Rb2PaOCl5 (I4mm) by HSE06 => computed energy gap 5.19 eV